With DFT (PBEsol), we obtain for chalcopyrite-type BeSiP₂ a single-crystal elastic constant C44 of 84.87 GPa, a Hill-averaged Poisson ratio of 0.213, a longitudinal wave velocity of the polycrystalline aggregate of 8.775 km/s, a transverse sound velocity v_t of the polycrystalline aggregate of 5.301 km/s and a Debye temperature from elastic wave velocities of 684.3 K. With PET-OMat-S (machine-learned potential), we obtain for HfMnPd6 [P63/mmc] a single-crystal elastic constant C44 of 71.61 GPa and a Hill-averaged Poisson ratio of 0.359. Calculations on MgAg₂GeS₄ [I4̄] with PET-OMat-S (machine-learned potential) yield a single-crystal elastic constant C44 of 21.06 GPa, a Hill-averaged Poisson ratio of 0.362, a longitudinal wave velocity of the polycrystalline aggregate of 4.380 km/s, a transverse sound velocity v_t of the polycrystalline aggregate of 2.038 km/s and a Debye temperature from elastic wave velocities of 240.7 K. Calculations on Ag₂CuAl [P4mm] with PET-MAD-S 1.6 (machine-learned potential) (remark: doubtful: it relaxed to a cell whose proportions differ from the given one's by over 8%) yield a single-crystal elastic constant C44 of 61.68 GPa, a Hill-averaged Poisson ratio of 0.349, a longitudinal wave velocity of the polycrystalline aggregate of 4.096 km/s, a transverse sound velocity v_t of the polycrystalline aggregate of 1.973 km/s and a Debye temperature from elastic wave velocities of 266.9 K. With PET-OMAD-S (machine-learned potential), we obtain for Ag₂Cu₃ [P4/nmm] a single-crystal elastic constant C44 of 71.88 GPa, a Hill-averaged Poisson ratio of 0.372, a longitudinal wave velocity of the polycrystalline aggregate of 4.290 km/s, a transverse sound velocity v_t of the polycrystalline aggregate of 1.939 km/s and a Debye temperature from elastic wave velocities of 273.6 K. Calculations on Ba₂NH [P3̄m1] with DFT (PBEsol) yield a single-crystal elastic constant C44 of 18.75 GPa, a Hill-averaged Poisson ratio of 0.258, a longitudinal wave velocity of the polycrystalline aggregate of 3.326 km/s, a transverse sound velocity v_t of the polycrystalline aggregate of 1.899 km/s and a Debye temperature from elastic wave velocities of 224.7 K. Calculations on AuAg₂Sn [I4̄m2] with MACE-MPA-0 (machine-learned potential) yield a single-crystal elastic constant C44 of 18.91 GPa, a Hill-averaged Poisson ratio of 0.420, a longitudinal wave velocity of the polycrystalline aggregate of 2.830 km/s, a transverse sound velocity v_t of the polycrystalline aggregate of 1.049 km/s and a Debye temperature from elastic wave velocities of 131.8 K. Calculations on SrInN [P4/nmm] with PET-MAD-S 1.6 (machine-learned potential) yield a single-crystal elastic constant C44 of 44.27 GPa, a Hill-averaged Poisson ratio of 0.233, a longitudinal wave velocity of the polycrystalline aggregate of 4.515 km/s, a transverse sound velocity v_t of the polycrystalline aggregate of 2.663 km/s and a Debye temperature from elastic wave velocities of 319.0 K. Calculations on ZrOs₃B₂ [P6/mmm] with MACE-MPA-0 (machine-learned potential) yield a single-crystal elastic constant C44 of 138.2 GPa, a frequency of the highest optical mode at Γ in the computed cell of 705.0 cm^-1, a Hill-averaged Poisson ratio of 0.333, a longitudinal wave velocity of the polycrystalline aggregate of 5.202 km/s, a transverse sound velocity v_t of the polycrystalline aggregate of 2.602 km/s and a Debye temperature from elastic wave velocities of 369.9 K. With PET-MAD-S 1.6 (machine-learned potential), we obtain for ScAuZn [P6̄2m] a single-crystal elastic constant C44 of 55.14 GPa, a frequency of the highest optical mode at Γ in the computed cell of 232.5 cm^-1, a Hill-averaged Poisson ratio of 0.320, a longitudinal wave velocity of the polycrystalline aggregate of 4.050 km/s, a transverse sound velocity v_t of the polycrystalline aggregate of 2.083 km/s and a Debye temperature from elastic wave velocities of 265.1 K. With HSE06 hybrid DFT, we obtain for Sc2AsPO6 [R3m] a single-crystal elastic constant C44 of 22.82 GPa, a formation energy referenced to the R3m phases of ScAsO₃ and ScPO₃ of 4.646 meV/atom, a Hill-averaged Poisson ratio of 0.356, a longitudinal wave velocity of the polycrystalline aggregate of 6.344 km/s, a transverse sound velocity v_t of the polycrystalline aggregate of 3.000 km/s and a Debye temperature from elastic wave velocities of 412.5 K. Calculations on Ba2Ga3Si [P-6m2] with SevenNet-l3i5 (machine-learned potential) yield a single-crystal elastic constant C44 of 16.11 GPa, a Hill-averaged Poisson ratio of 0.308, a longitudinal wave velocity of the polycrystalline aggregate of 3.526 km/s, a transverse sound velocity v_t of the polycrystalline aggregate of 1.856 km/s and a Debye temperature from elastic wave velocities of 202.7 K. With EAM (force field), we obtain for Zr₅Fe₄Co [P4/mmm] a single-crystal elastic constant C44 of 86.04 GPa, a Hill-averaged Poisson ratio of 0.333, a longitudinal wave velocity of the polycrystalline aggregate of 5.200 km/s, a transverse sound velocity v_t of the polycrystalline aggregate of 2.602 km/s and a Debye temperature from elastic wave velocities of 346.8 K. Calculations on Ti₂NiAl₃ [P6₃/mmc] with SevenNet-0 (machine-learned potential) yield a single-crystal elastic constant C44 of 58.19 GPa, a Hill-averaged Poisson ratio of 0.319, a longitudinal wave velocity of the polycrystalline aggregate of 7.087 km/s, a transverse sound velocity v_t of the polycrystalline aggregate of 3.655 km/s and a Debye temperature from elastic wave velocities of 495.3 K. Calculations on ZrSi3S8 [P-3m1] with DFT-LDA yield a single-crystal elastic constant C44 of 12.71 GPa, a frequency of the highest optical mode at Γ in the computed cell of 516.4 cm^-1 and a Hill-averaged Poisson ratio of 0.252. With DFT (PBEsol), we obtain for V2WFe [Fm-3m] a single-crystal elastic constant C44 of 98.61 GPa, a Hill-averaged Poisson ratio of 0.297, a longitudinal wave velocity of the polycrystalline aggregate of 6.124 km/s, a transverse sound velocity v_t of the polycrystalline aggregate of 3.289 km/s and a Debye temperature from elastic wave velocities of 467.7 K.